DFT results

HSE06 ΔSCF gives an In atom (bonded to 5 O at 2.06 to 2.23 Å; 3.0 Å from the defect's centre; 0.3 Å into the amorphous InGaZnO4 from the interface) at an O vacancy with added 2 H (charge +4; 0.2 Å into the amorphous SiO2 from the interface) in a stack of model 2 of the amorphous SiO<sub>2</sub>/amorphous InGaZnO<sub>4</sub> heterostructure (remark: atoms' shifts narrowly missed their lab check; one small model of the interface; atoms move off their sites; the passivant doesn't stay bonded at the defect) a defect-induced shift in the In 3d binding energy of the same atom of 1.75 eV. HSE06 ΔSCF on r2SCAN geometries gives an In atom (neighbours O at 2.06, 2.13, 2.16 and 2.20 Å; H at 1.85 Å; nearest metal Zn at 3.10 Å; 1.85 Å from the defect) at an O vacancy holding one H (charge -1; as H on metal; the missing O was bonded to 4 In; nearest metals In at 1.8 Å, In at 1.9 Å, In at 2.1 Å, In at 2.8 Å and Ga at 3.7 Å) in a-InGaZnO (In:Ga:Zn = 5:1:3) (remark: not checked against measurements; a learned potential made the glass; it may ionize in a larger cell; metals trap two of the electrons, and in HSE06 such forms are almost never as stable as charge +1; without the cell's charged background, about 0.2 eV higher per unit of positive charge) an In 3d chemical shift in binding energy, referenced to the average of all In sites in the defect-free film of -0.05 eV. r2SCAN ΔSCF gives a random atom in a-InGaZnO (In:Ga:Zn = 1:3:2) (defect-free) (remark: not checked against measurements; a learned potential made the glass) a site-averaged In 3d CLS (16 sites, site BE minus mean In BE in the defect-free film) of -0.08 eV, a ΔBE(In 3d) relative to the In mean in the defect-free film (min of 16 sites) of -0.51 eV, a XPS binding-energy shift of In 3d from the indium average in the defect-free film (highest value among 16 sites) of 0.51 eV, an In 3d binding energy shift scatter (1σ, 16 sites) of 0.28 eV, an average In 3d chemical shift for indium bonded to 5 O (9 sites, relative to the mean indium binding energy in the defect-free film) of -0.01 eV and an average In 3d chemical shift for indium bonded to 6 O (6 sites, relative to the mean indium binding energy in the defect-free film) of -0.21 eV. LAK ΔSCF on r2SCAN geometries gives an In atom (with a share of the trapped electrons; neighbours O at 2.13, 2.17, 2.27 and 2.36 Å; nearest metal Zn at 2.61 Å; 5.11 Å from the defect) at an O vacancy holding one H (charge -1; as H on metal; the missing O was bonded to 1 Ga and 2 Zn; nearest metals Ga at 1.8 Å, Zn at 1.9 Å, Zn at 2.5 Å, Ga at 2.9 Å and Zn at 3.4 Å) in a-InGaZnO (In:Ga:Zn = 1:3:6) (remark: not checked against measurements; a learned potential made the glass; it may ionize in a larger cell; metals trap two of the electrons, and in HSE06 such forms are almost never as stable as charge +1; without the cell's charged background, about 0.2 eV higher per unit of positive charge) an In 3d chemical shift in binding energy, referenced to the average of all In sites in the defect-free film of -1.02 eV. HSE06 ΔSCF on r2SCAN geometries predicts that an In atom (neighbours O at 2.05, 2.16, 2.16, 2.19 and 2.25 Å; nearest metal In at 3.02 Å; 2.42 Å from the defect) at an O vacancy (charge +2; the missing O was bonded to 2 In and 2 Zn; nearest metals Zn at 2.0 Å, In at 2.2 Å, Zn at 2.3 Å, In at 2.4 Å and In at 3.6 Å) in indium zinc oxide (amorphous, 2 In per 1 Zn) (remark: not checked against measurements; a learned potential made the glass; includes a lasting rearrangement of the glass; without the cell's charged background, about 0.2 eV higher per unit of positive charge) has an In 3d chemical shift in binding energy, referenced to the average of all In sites in the defect-free film of 0.45 eV. HSE06 ΔSCF on r2SCAN geometries predicts that a metal with a share of the trapped electrons at an O vacancy (charge 0) in amorphous In-Ga-Zn oxide (In:Ga:Zn = 2:1:3) (remark: not checked against measurements; a learned potential made the glass; some sites may ionize in a larger cell; some sites include a lasting rearrangement of the glass) has an average In 3d chemical shift for indium bonded to 5 O (5 sites, relative to the mean indium binding energy in the defect-free film) of -0.64 eV, an avg. ΔBE(Zn 2p) (7 Zn sites, vs. mean Zn BE of the defect-free film) of 0.09 eV, a lower end of the range of Zn 2p binding-energy shifts ΔE<sub>b</sub> at 7 Zn sites (zero at the Zn mean of the film without defects) of -0.15 eV, a highest zinc 2p binding-energy shift among the 7 sites occupied by zinc, with that element's mean in the defect-free film taken as zero of 0.60 eV and a Zn 2p ΔBE spread (1σ over the 7 selected sites that are Zn) of 0.24 eV. r2SCAN ΔSCF gives an In atom (neighbours O at 2.08, 2.10, 2.17, 2.19 and 2.23 Å; nearest metal Zn at 3.15 Å; 2.33 Å from the defect) at an O vacancy (charge +2; the missing O was bonded to 2 In and 1 Zn; nearest metals Zn at 1.9 Å, In at 2.2 Å, In at 2.3 Å, In at 3.2 Å and In at 3.5 Å) in a-InGaZnO (In:Ga:Zn = 10:1:1) (remark: not checked against measurements; a learned potential made the glass; without the cell's charged background, about 0.2 eV higher per unit of positive charge) an In 3d chemical shift in binding energy, referenced to the average of all In sites in the defect-free film of 0.41 eV. LAK ΔSCF on r2SCAN geometries predicts that an In atom (with a share of the trapped electrons; neighbours O at 2.08, 2.17 and 2.26 Å; nearest metal Ga at 2.64 Å; 1.57 Å from the defect) at an O vacancy with one H 2.2 Å away (charge -1; as H on metal; the missing O was bonded to 1 In, 1 Ga and 1 Zn; the metals nearest to the vacant site are In at 1.6 Å, Ga at 1.7 Å, Zn at 2.5 Å, Zn at 2.7 Å and Ga at 3.7 Å) in amorphous InGaZnO4 (remark: not checked against measurements; a learned potential made the glass; metals trap two of the electrons, and in HSE06 such forms are almost never as stable as charge +1; without the cell's charged background, about 0.2 eV higher per unit of positive charge) has an In 3d chemical shift in binding energy, referenced to the average of all In sites in the defect-free film of -0.04 eV. LAK ΔSCF on r2SCAN geometries gives an In atom (neighbours O at 2.15, 2.18, 2.20, 2.23 and 2.27 Å; H at 1.96 Å; nearest metal Zn at 3.01 Å; 1.96 Å from the defect) at an O vacancy holding one H (charge +1; as H on metal; the missing O was bonded to 3 In; nearest metals In at 2.1 Å, In at 2.3 Å, In at 2.5 Å, Zn at 3.4 Å and In at 3.5 Å) in a-InGaZnO (In:Ga:Zn = 5:1:6) (remark: not checked against measurements; a learned potential made the glass; without the cell's charged background, about 0.2 eV higher per unit of positive charge) an In 3d chemical shift in binding energy, referenced to the average of all In sites in the defect-free film of 0.26 eV. r2SCAN ΔSCF predicts that a metal with a share of the trapped electrons at an O vacancy (charge 0) in indium zinc oxide (amorphous, 5 In per 1 Zn) (remark: not checked against measurements; a learned potential made the glass; most sites may ionize in a larger cell; some sites aren't minima in HSE06; some sites include a lasting rearrangement of the glass) has an average In 3d chemical shift for indium bonded to 5 O (7 sites, relative to the mean indium binding energy in the defect-free film) of -0.30 eV. HSE06 ΔSCF on r2SCAN geometries gives an In atom (neighbours O at 2.16, 2.25, 2.31, 2.33 and 2.34 Å; H at 1.87 Å; nearest metal Zn at 2.88 Å; 1.87 Å from the defect) at an O vacancy holding one H (charge -1; as H on metal; the missing O was bonded to 1 In, 1 Ga and 1 Zn; nearest metals Ga at 1.8 Å, Zn at 1.9 Å, Zn at 2.5 Å, In at 2.7 Å and Ga at 3.6 Å) in a-InGaZnO (In:Ga:Zn = 2:1:2) (remark: not checked against measurements; a learned potential made the glass; it may ionize in a larger cell; metals trap two of the electrons, and in HSE06 such forms are almost never as stable as charge +1; without the cell's charged background, about 0.2 eV higher per unit of positive charge) an In 3d chemical shift in binding energy, referenced to the average of all In sites in the defect-free film of -0.07 eV. HSE06 ΔSCF on r2SCAN geometries gives C on P's site next to Se on P's site in zinc-blende InP (F-43m) (charge 0, atom: In with 1 C at 2.20 Å, 2 P at 2.58 Å and 1 Se at 2.80 Å, 2.2 Å from the defect) (remark: such values missed their lab check, which had only other elements; one k-point can split like atoms by about 0.3 eV) an In 3d core-level binding energy shift from the defect-free crystal of 0.04 eV. LAK ΔSCF on r2SCAN geometries gives an In atom (with a share of the trapped electrons; neighbours O at 2.13, 2.13, 2.18 and 2.54 Å; nearest metal Ga at 2.62 Å; 1.84 Å from the defect) at an O vacancy holding one H (charge -1; as H on metal; the missing O was bonded to 1 In and 2 Ga; nearest metals Ga at 1.7 Å, In at 1.8 Å, Ga at 2.1 Å, Ga at 3.0 Å and Ga at 3.5 Å) in a-InGaZnO (In:Ga:Zn = 2:3:1) (remark: not checked against measurements; a learned potential made the glass; the structure isn't a minimum in HSE06; metals trap two of the electrons, and in HSE06 such forms are almost never as stable as charge +1; includes a lasting rearrangement of the glass; without the cell's charged background, about 0.2 eV higher per unit of positive charge) an In 3d chemical shift in binding energy, referenced to the average of all In sites in the defect-free film of -0.45 eV. LAK ΔSCF on r2SCAN geometries gives an In atom (neighbours O at 2.07, 2.17, 2.40, 2.42 and 2.55 Å; H at 1.73 Å; nearest metal Zn at 3.21 Å; 1.73 Å from the defect) at an O vacancy holding two H (charge 0; as two H on metals; the missing O was bonded to 2 In and 2 Zn; nearest metals Zn at 1.8 Å, In at 2.2 Å, In at 2.4 Å, Zn at 2.6 Å and Ga at 3.3 Å) in amorphous In-Ga-Zn oxide (In:Ga:Zn = 1:1:2) (remark: not checked against measurements; a learned potential made the glass) an In 3d chemical shift in binding energy, referenced to the average of all In sites in the defect-free film of 0.12 eV. r2SCAN ΔSCF predicts that an In atom (with a share of the trapped electrons; neighbours O at 2.10, 2.16 and 2.22 Å; nearest metal In at 2.90 Å; 1.87 Å from the defect) at an O vacancy (charge 0; the missing O was bonded to 3 In; nearest metals In at 1.9 Å, In at 1.9 Å, In at 2.5 Å, In at 3.0 Å and Ga at 3.4 Å) in a-InGaZnO (In:Ga:Zn = 3:2:1) (remark: not checked against measurements; a learned potential made the glass) has an In 3d chemical shift in binding energy, referenced to the average of all In sites in the defect-free film of -0.09 eV. HSE06 ΔSCF on r2SCAN geometries predicts that an In atom (neighbours O at 2.11, 2.13, 2.15, 2.19, 2.20 and 2.20 Å; nearest metal In at 3.18 Å; 2.55 Å from the defect) at interstitial H (charge +1; as a hydroxyl; nearest metals In at 2.5 Å, In at 2.6 Å, In at 2.6 Å, In at 3.0 Å and In at 3.4 Å) in In<sub>2</sub>O<sub>3</sub> (amorphous) (remark: not checked against measurements; a learned potential made the glass; without the cell's charged background, about 0.2 eV higher per unit of positive charge) has an In 3d chemical shift in binding energy, referenced to the average of all In sites in the defect-free film of 0.19 eV. HSE06 ΔSCF on r2SCAN geometries gives an In atom (with a share of the trapped electrons; neighbours O at 2.10, 2.12 and 2.21 Å; nearest metal Ga at 2.85 Å; 1.4 Å from the defect) at an O vacancy (charge 0; the missing O was bonded to 1 In and 2 Ga; nearest metals In at 1.4 Å, Ga at 1.8 Å, Ga at 2.3 Å, In at 3.5 Å and In at 3.5 Å) in a-InGaZnO (In:Ga:Zn = 3:1:1) (remark: not checked against measurements; a learned potential made the glass; it may ionize in a larger cell) an In 3d chemical shift in binding energy, referenced to the average of all In sites in the defect-free film of -0.80 eV.